Computed values

Crystal & Space group & Method & Result \\
\hline
Cs1 Er1 O7 P2 & P2$_1$/c, monoclinic & DFT-r2SCAN & Cs 5p orbital occupancy per atom 6.0; VBM-referenced center of mass of the occupied Cs 5p partial DOS -5.99 eV; Er 5d orbital occupancy per atom 1.2; VBM-referenced center of mass of the occupied Er 5d partial DOS -3.43 eV; P 3p orbital occupancy per atom 1.1; VBM-referenced center of mass of the occupied P 3p partial DOS -4.96 eV \\
O6 Pb1 Ra2 Te1 & Fm-3m, cubic & DFT-r2SCAN & Pb 6s orbital occupancy per atom 1.8; VBM-referenced center of mass of the occupied Pb 6s partial DOS -5.46 eV; Pb 6p orbital occupancy per atom 1.0; VBM-referenced center of mass of the occupied Pb 6p partial DOS -4.68 eV; Te 5s orbital occupancy per atom 0.7; VBM-referenced center of mass of the occupied Te 5s partial DOS -9.83 eV \\
Co3 Cu3 O16 Te2 & P1, triclinic & r²SCAN+U & Te 5p orbital occupancy per atom 1.2; VBM-referenced center of mass of the occupied Te 5p partial DOS -6.17 eV; O 2p orbital occupancy per atom 4.9; VBM-referenced center of mass of the occupied O 2p partial DOS -3.42 eV \\
P1 Pt3 Sr1 & P4mm, tetragonal & DFT-r2SCAN & Pt 5d orbital occupancy per atom 9.0; E$_F$-referenced center of mass of the occupied Pt 5d partial DOS -3.60 eV; P 3p orbital occupancy per atom 3.6; E$_F$-referenced center of mass of the occupied P 3p partial DOS -5.64 eV \\
H2 I1 La1 O2 & P2$_1$/m, monoclinic & DFT-r2SCAN & La 5d orbital occupancy per atom 1.2; VBM-referenced center of mass of the occupied La 5d partial DOS -3.69 eV; La 4f orbital occupancy per atom 0.2; VBM-referenced center of mass of the occupied La 4f partial DOS -2.81 eV; O 2p orbital occupancy per atom 4.9; VBM-referenced center of mass of the occupied O 2p partial DOS -3.87 eV \\
C$_7$H$_3$Cl$_2$NO$_4$ & P-1, triclinic & r²SCAN+rVV10 & N 2p orbital occupancy per atom 1.8; VBM-referenced center of mass of the occupied N 2p partial DOS -7.73 eV; Cl 3p orbital occupancy per atom 5.0; VBM-referenced center of mass of the occupied Cl 3p partial DOS -2.76 eV \\
Tl2NpO2F4 & C2/m & r²SCAN+U & Np 5f orbital occupancy per atom 3.6; VBM-referenced center of mass of the occupied Np 5f partial DOS -1.46 eV; O 2p orbital occupancy per atom 4.3; VBM-referenced center of mass of the occupied O 2p partial DOS -2.36 eV; F 2p orbital occupancy per atom 5.5; VBM-referenced center of mass of the occupied F 2p partial DOS -2.80 eV \\
Ag1 Ga2 In2 Mg5 & P4/mbm, tetragonal & DFT-r2SCAN & Ag 4d orbital occupancy per atom 9.9; E$_F$-referenced center of mass of the occupied Ag 4d partial DOS -5.59 eV; In 5s orbital occupancy per atom 1.4; E$_F$-referenced center of mass of the occupied In 5s partial DOS -5.16 eV; In 5p orbital occupancy per atom 2.5; E$_F$-referenced center of mass of the occupied In 5p partial DOS -2.92 eV \\
Co2 Sn3 Zr3 & Cmcm, orthorhombic & DFT-r2SCAN & Sn 5p orbital occupancy per atom 3.0; E$_F$-referenced center of mass of the occupied Sn 5p partial DOS -3.23 eV \\
Br6 K1 Na1 Sn1 & P-31c, trigonal & r²SCAN+rVV10 & K 3p orbital occupancy per atom 6.0; VBM-referenced center of mass of the occupied K 3p partial DOS -11.77 eV; Sn 5s orbital occupancy per atom 1.2; VBM-referenced center of mass of the occupied Sn 5s partial DOS -7.14 eV; Sn 5p orbital occupancy per atom 1.9; Br 4p orbital occupancy per atom 5.5 \\
SrCu4Ga4 & I4/m & DFT-r2SCAN & Cu 3d orbital occupancy per atom 9.7; E$_F$-referenced center of mass of the occupied Cu 3d partial DOS -3.75 eV; Ga 4s orbital occupancy per atom 1.2; E$_F$-referenced center of mass of the occupied Ga 4s partial DOS -6.87 eV; Ga 4p orbital occupancy per atom 2.6; E$_F$-referenced center of mass of the occupied Ga 4p partial DOS -3.80 eV \\
C$_{11}$H$_{16}$Cu$_3$N$_6$OS$_3$ & P-1, triclinic & r²SCAN+rVV10 & N 2p orbital occupancy per atom 3.5; VBM-referenced center of mass of the occupied N 2p partial DOS -5.63 eV; H 1s orbital occupancy per atom 0.6; VBM-referenced center of mass of the occupied H 1s partial DOS -6.39 eV; S 3p orbital occupancy per atom 4.3; VBM-referenced center of mass of the occupied S 3p partial DOS -3.89 eV \\